DFT results

When orthorhombic Ir1 Pt1 Rh1 Ti1 (No. 47) is calculated with r2SCAN, the L* (CIELAB colour) is 84, the a* coordinate in CIELAB color space is 2, the CIE b* is -3 and the chroma C* is 3.
We ran r2SCAN on tetragonal Ir9 Ta2 Ti1 (No. 123) and found that its mean interband ε″ (800–2500 nm) is 27.